Simulation summary

Crystal; Space group; Method; CIE L*; a*; CIE b*; CIELAB chroma
Ti3MoN4; Pm-3m; DFT (r2SCAN); 89; -4; 24; 24